According to HSE06, Ag2GeS3 (100) [Imm2] (3.8 Å thick) has an IP of 6.19 eV.
At the PBEsol level, Ga2MoTi3 (110) [P4/mmm] (4.5 Å thick) shows a surface energy γ of 2.10 J/m^2.
At the PBEsol level, Cu3In2 (0001) [P-3m1] (21.5 Å thick) (remark: doubtful) shows an electronic density of states near the Fermi level (within about 0.2 eV) of 0.328 states/eV per atom.
At the LAK level, a neutral scandium-on-indium antisite defect (Sc_In) in AlIn2Sc3 [P4/mmm] (24 atoms per supercell, pure elements as reference) (remark: doubtful: it includes the strain energy of another functional's geometry) shows an E_f of 0.87 eV.